DFT results

bare AlAs(110), neutral Ge atom on Al's site, 1.36 nm² supercell by r²SCAN+rVV10 (remark: this method missed its lab check) → energy change on moving the atom from the sixth layer to the top layer -0.94 eV, segregation energy, 6th atomic layer → 2nd atomic layer (negative = favourable) -0.27 eV, segregation energy from the sixth atomic layer to the third atomic layer, negative if favourable -0.25 eV, energy of the atom in the fourth layer relative to the sixth layer -0.12 eV
clean (110) surface of GaAs strained in-plane by −3.0%, neutral Sb atom on As's site, 1.27 nm² supercell by ωB97M-V//r²SCAN+rVV10 (remark: r2SCAN+rVV10 missed its lab check) → energy change on moving the atom from the sixth layer to the top layer -0.46 eV, segregation energy, 6th atomic layer → 2nd atomic layer (negative = favourable) -0.08 eV, segregation energy from the sixth atomic layer to the third atomic layer, negative if favourable -0.11 eV, energy of the atom in the fourth layer relative to the sixth layer -0.01 eV
clean GaAs(110), strained by −3.0% in its plane, neutral P atom on As's site, 1.27 nm² cell by ωB97M-V//r²SCAN+rVV10 (remark: r2SCAN+rVV10 missed its lab check) → energy change on moving the atom from the sixth layer to the top layer 0.23 eV, segregation energy, 6th atomic layer → 2nd atomic layer (negative = favourable) 0.01 eV, segregation energy from the sixth atomic layer to the third atomic layer, negative if favourable 0.04 eV, energy of the atom in the fourth layer relative to the sixth layer 0.00 eV
bare AlN(10-10), neutral Sn atom on Al's site, 1.23 nm² supercell by RPBE//r²SCAN+rVV10 (remark: r2SCAN+rVV10 missed its lab check; the reference's carrier lies at the surface, so it depends on that one's depth) → energy change on moving the atom from the sixth layer to the top layer -2.81 eV, segregation energy, 6th atomic layer → 2nd atomic layer (negative = favourable) -1.03 eV, segregation energy from the sixth atomic layer to the third atomic layer, negative if favourable -0.45 eV, energy of the atom in the fourth layer relative to the sixth layer -0.37 eV
bare GaP(110), neutral Cd atom on Ga's site, 1.25 nm² supercell by HSE06-D3(BJ)//r²SCAN+rVV10 (remark: r2SCAN+rVV10 missed its lab check; its electronic state is in doubt) → energy change on moving the atom from the sixth layer to the top layer -0.79 eV, segregation energy, 6th atomic layer → 2nd atomic layer (negative = favourable) -0.24 eV, segregation energy from the sixth atomic layer to the third atomic layer, negative if favourable -0.11 eV, energy of the atom in the fourth layer relative to the sixth layer -0.03 eV
bare AlSb(110), neutral Te atom on Sb's site, 1.61 nm² supercell by r²SCAN+rVV10 (remark: this method missed its lab check; may include the trapping of the dopant's carrier; the reference's carrier lies at the surface, so it depends on that one's depth) → energy change on moving the atom from the sixth layer to the top layer -0.77 eV, segregation energy, 6th atomic layer → 2nd atomic layer (negative = favourable) -0.17 eV, segregation energy from the sixth atomic layer to the third atomic layer, negative if favourable -0.29 eV, energy of the atom in the fourth layer relative to the sixth layer -0.22 eV
chlorine-covered silicon (110) surface, neutral Te atom on Si's site, 1.25 nm² supercell by r²SCAN+rVV10 (remark: this method missed its lab check; includes the strain of a crowded layer) → energy change on moving the atom from the sixth layer to the top layer -1.23 eV, segregation energy, 6th atomic layer → 2nd atomic layer (negative = favourable) -0.24 eV, segregation energy from the sixth atomic layer to the third atomic layer, negative if favourable 0.00 eV, energy of the atom in the fourth layer relative to the sixth layer -0.05 eV, segregation energy from the sixth atomic layer to the top atomic layer, with that site's Cl released to the gas as ½ Cl2 (negative if favourable) -0.15 eV
clean AlAs(110), neutral Cd atom on Al's site, 1.36 nm² cell by RPBE//r²SCAN+rVV10 (remark: r2SCAN+rVV10 missed its lab check) → energy change on moving the atom from the sixth layer to the top layer -0.68 eV, segregation energy, 6th atomic layer → 2nd atomic layer (negative = favourable) -0.16 eV, segregation energy from the sixth atomic layer to the third atomic layer, negative if favourable -0.04 eV, energy of the atom in the fourth layer relative to the sixth layer -0.01 eV
clean AlAs(110), neutral P atom on As's site, 1.36 nm² cell by RPBE//r²SCAN+rVV10 (remark: r2SCAN+rVV10 missed its lab check) → energy change on moving the atom from the sixth layer to the top layer 0.22 eV, segregation energy, 6th atomic layer → 2nd atomic layer (negative = favourable) 0.00 eV, segregation energy from the sixth atomic layer to the third atomic layer, negative if favourable 0.04 eV, energy of the atom in the fourth layer relative to the sixth layer 0.00 eV